Within HSE, Ge substituting for Sn in PtAu2Sn3 (R-3c) (1 in 12) is found to have a ΔE_sub of 0.57 eV.
LaZrNi2Ge2 (P-3m1) was studied in r²SCAN, where its computed electronic band gap equals 0.00 eV.
The (100) surface of HgZnSeTe (Pmn21) (8.5 Å film) was studied in TM (remark: doubtful: it includes the strain energy of another functional's geometry), where its surface formation energy equals 0.22 J m-2.
Within GGA-PBEsol, Cd5ZnS4TeSe (Pm) is found to have a cell volume per atom of 25.8 Å³ per atom.
a (001)-oriented NaReF6 surface (Fm-3m) (12.6 Å thick film) was studied in LDA (remark: doubtful), where its electron work function equals 6.00 eV.
Within HSE, S_{Se} in YSeF (Pnma) (substitution level 1/8) is found to have a computed widest DOS gap near the Fermi level EF of 3.403 eV and a computed energy separation between the highest filled and lowest empty states of 3.403 eV.
Within GGA-PBEsol, Mg3HfZr2Ni3 (Amm2) is found to have a near-Fermi-level density of states (DOS, window half-width ≈ 0.4 eV) of 0.855 states/eV per atom and a formation energy referenced to the P-62m phases of MgZrNi and MgHfNi of 0.026 meV atom⁻¹.
A neutral Ru vacancy (next to 2 Nb, 2 Ta and 4 Ti) in Ti3Ta2NbRu6 (I4/mmm) (24-atom cell, from the pure elements) was studied in r2SCAN-L (remark: doubtful: it includes the strain energy of another functional's geometry), where its E_f equals 1.50 eV.